First-principles data

DFT (PBEsol) run on Sc2Y6O (space group Fm-3m, No. 225) finished: density of states within about 0.2 eV of the Fermi level = 1.240 states/eV per atom, shear modulus (Hill average) = 20.79 GPa, Young's modulus (Hill average) = 55.27 GPa, elastic constant C11 = 65.77 GPa, elastic constant C12 = 48.01 GPa, elastic constant C44 = 36.30 GPa
MS0 run on TlPdSr (space group P-62m, No. 189) finished: formation energy = -0.58 eV per atom
hybrid DFT (HSE06) run on Mg8SSe7 (space group P3m1, No. 156) finished: volume = 25.8 Å³ per atom
PBEsol+SOC run on MnTl2F6 (space group P-3m1, No. 164) finished: magnetic moment = 0.33 μB per atom